Computed values

According to r2SCAN, an ordered alloy with Ta on 1 of 8 Ti sites in TiN (space group Fm-3m) (neutral Ti7TaN8 cell of symmetry Fm-3m, in tension along [100], other stresses relaxed) has a transverse strain (perpendicular to the load and to [010], at 15% tensile strain) of -2.2 % and a transverse strain (perpendicular to the load and to [010], at 17.5% tensile strain) of -2.5 %.

At the r2SCAN level, AlN (space group F-43m) (in tension along [111], other stresses relaxed) shows a transverse strain (perpendicular to the load and to [1-10], at 15% tensile strain) of -0.8 %, a transverse strain (perpendicular to the load and to [1-10], at 16.2% tensile strain) of -0.8 % and a transverse strain (perpendicular to the load and to [1-10], at 17.5% tensile strain) of -0.7 %.

According to r2SCAN, CdTe (space group F-43m) (in compression along [111], other stresses relaxed) has a transverse strain (perpendicular to the load and to [1-10], at 0.8% compressive strain) of 0.2 %, a transverse strain (perpendicular to the load and to [1-10], at 2% compressive strain) of 0.6 %, a transverse strain (perpendicular to the load and to [1-10], at 4% compressive strain) of 1.2 %, a transverse strain (perpendicular to the load and to [1-10], at 6% compressive strain) of 1.8 %, a transverse strain (perpendicular to the load and to [1-10], at 8% compressive strain) of 2.4 % and a transverse strain (perpendicular to the load and to [1-10], at 10% compressive strain) of 3.1 %.

At the r2SCAN level, Cd1 S1 (space group F-43m, #216) (in tension along [100], other stresses relaxed) shows a transverse strain (perpendicular to the load and to [010], at 15% tensile strain) of -5.9 %, a transverse strain (perpendicular to the load and to [010], at 17.5% tensile strain) of -6.7 %, a transverse strain (perpendicular to the load and to [010], at 20% tensile strain) of -7.4 % and a transverse strain (perpendicular to the load and to [010], at 22.5% tensile strain) of -8.1 %.

According to r2SCAN, an ordered alloy with manganese at a site fraction x = 1/16 on the tungsten sublattice of W (space group Im-3m, #229) (neutral W15Mn cell of symmetry Pm-3m, in tension along [100], other stresses relaxed) has a transverse strain (along [010], at 15% tensile strain) of -4.5 %, a transverse strain (along [010], at 17.5% tensile strain) of -5.4 % and a transverse strain (along [010], at 20% tensile strain) of -6.5 %.

According to r2SCAN, Ti5Si3 (space group P63/mcm) (Mn5Si3-type structure, in tension along [2-1-10], other stresses relaxed) (remark: run without spin, though a magnetic state lies lower at the highest stress) has a transverse strain (along [0001], at 15% tensile strain) of -1.3 %, a transverse strain (along [0001], at 17.5% tensile strain) of -1.5 %, a transverse strain (along [0001], at 20% tensile strain) of -1.5 % and a transverse strain (along [0001], at 22.5% tensile strain) of -1.4 %.

At the r2SCAN level, Ru (space group P63/mmc) (in tension along [2-1-13], other stresses relaxed) (remark: past the first instability in r2SCAN) shows a transverse strain (along [01-10], at 7.5% tensile strain) of -1.3 %, a transverse strain (along [01-10], at 8.8% tensile strain) of -1.4 %, a transverse strain (along [01-10], at 10% tensile strain) of -1.6 %, a transverse strain (along [01-10], at 11.1% tensile strain) of -1.7 %, a transverse strain (along [01-10], at 12.5% tensile strain) of -1.8 % and a transverse strain (along [01-10], at 15% tensile strain) of -1.9 %.

At the r2SCAN level, GeTe (space group R3m) (polar rhombohedral structure, in compression along [2-1-10], other stresses relaxed) (remark: past the first instability in r2SCAN) shows a transverse strain (perpendicular to the load and to [01-10], at 14% compressive strain) of 8.0 %, a transverse strain (perpendicular to the load and to [01-10], at 16% compressive strain) of 8.8 %, a transverse strain (perpendicular to the load and to [01-10], at 18% compressive strain) of 9.8 %, a transverse strain (perpendicular to the load and to [01-10], at 19% compressive strain) of 10.7 %, a transverse strain (perpendicular to the load and to [01-10], at 19.5% compressive strain) of 10.8 % and a transverse strain (perpendicular to the load and to [01-10], at 20% compressive strain) of 10.5 %.

According to r2SCAN, SiC (space group F-43m) (in tension along [221], other stresses relaxed) has a transverse strain (perpendicular to the load and to [1-10], at 1% tensile strain) of -0.2 %, a transverse strain (perpendicular to the load and to [1-10], at 2.5% tensile strain) of -0.6 %, a transverse strain (perpendicular to the load and to [1-10], at 5% tensile strain) of -1.1 %, a transverse strain (perpendicular to the load and to [1-10], at 7.5% tensile strain) of -1.7 %, a transverse strain (perpendicular to the load and to [1-10], at 10% tensile strain) of -2.2 % and a transverse strain (perpendicular to the load and to [1-10], at 12.5% tensile strain) of -2.7 %.

According to r²SCAN+rVV10, HfS2 (space group P-3m1) (1T polytype, in tension along [10-10], other stresses relaxed) has a transverse strain (along [-12-10], at 1% tensile strain) of -0.2 %, a transverse strain (along [-12-10], at 2.5% tensile strain) of -0.4 %, a transverse strain (along [-12-10], at 5% tensile strain) of -0.8 %, a transverse strain (along [-12-10], at 7.5% tensile strain) of -1.0 %, a transverse strain (along [-12-10], at 10% tensile strain) of -1.3 % and a transverse strain (along [-12-10], at 12.5% tensile strain) of -1.4 %.

According to r²SCAN+rVV10, O1 Sn1 (space group P4/nmm, #129) (litharge structure, in tension along [001], other stresses relaxed) has a transverse strain (along [100], at 10% tensile strain) of -0.5 %, a transverse strain (along [100], at 10.6% tensile strain) of -0.6 %, a transverse strain (along [100], at 11.2% tensile strain) of -0.6 %, a transverse strain (along [100], at 11.9% tensile strain) of -0.6 %, a transverse strain (along [100], at 12.5% tensile strain) of -0.6 % and a transverse strain (along [100], at 13.1% tensile strain) of -0.7 %.

According to r2SCAN, N1 Nb1 (space group Fm-3m, #225) (in compression along [111], other stresses relaxed) (remark: in r2SCAN the structure is unstable, or nearly so, even before it's strained) has a transverse strain (perpendicular to the load and to [1-10], at 20% compressive strain) of 9.5 %.

At the r2SCAN level, Ba1 O3 Ti1 (space group P4mm, #99) (tetragonal perovskite structure, in tension along [111], other stresses relaxed) (remark: in r2SCAN the structure is unstable, or nearly so, even before it's strained; the structure may change to another form before the highest stress) shows a transverse strain (perpendicular to the load and to [1-10], at 15% tensile strain) of -4.9 % and a transverse strain (perpendicular to the load and to [1-10], at 17.5% tensile strain) of -5.7 %.

At the r2SCAN level, Al3 Pd2 (space group P-3m1, #164) (D513 structure, in tension along [10-10], other stresses relaxed) shows a transverse strain (along [-12-10], at 15% tensile strain) of -6.2 %, a transverse strain (along [-12-10], at 17.5% tensile strain) of -7.4 %, a transverse strain (along [-12-10], at 20% tensile strain) of -8.9 %, a transverse strain (along [-12-10], at 22.5% tensile strain) of -10.2 % and a transverse strain (along [-12-10], at 25% tensile strain) of -11.4 %.

At the PBEsol level, Co (space group P63/mmc) (in tension along [10-10], other stresses relaxed) (remark: past the first instability in PBEsol) shows a transverse strain (perpendicular to the load and to [-12-10], at 12.5% tensile strain) of -2.8 %, a transverse strain (perpendicular to the load and to [-12-10], at 15% tensile strain) of -3.6 %, a transverse strain (perpendicular to the load and to [-12-10], at 17.5% tensile strain) of -4.5 %, a transverse strain (perpendicular to the load and to [-12-10], at 20% tensile strain) of -5.4 %, a transverse strain (perpendicular to the load and to [-12-10], at 22.5% tensile strain) of -6.4 % and a transverse strain (perpendicular to the load and to [-12-10], at 25% tensile strain) of -7.4 %.

According to r2SCAN, C1 Ta1 (space group Fm-3m, #225) (in tension along [110], other stresses relaxed) (remark: past the first instability in r2SCAN) has a transverse strain (perpendicular to the load and to [001], at 10% tensile strain) of -3.1 %, a transverse strain (perpendicular to the load and to [001], at 12.5% tensile strain) of -3.7 %, a transverse strain (perpendicular to the load and to [001], at 15% tensile strain) of -4.3 %, a transverse strain (perpendicular to the load and to [001], at 17.5% tensile strain) of -4.8 %, a transverse strain (perpendicular to the load and to [001], at 20% tensile strain) of -5.4 % and a transverse strain (perpendicular to the load and to [001], at 22.5% tensile strain) of -6.1 %.